Formula; Space group; Functional; Remark; Second-order nonlinear coefficient d33 [pm/V]; Second-order nonlinear coefficient d32 [pm/V]; Second-order nonlinear coefficient d31 [pm/V]
orthorhombic Sn2Pt2NbSc; No. 31; r²SCAN; signs depend on the cell's orientation; -22.7; -18.5; -15.6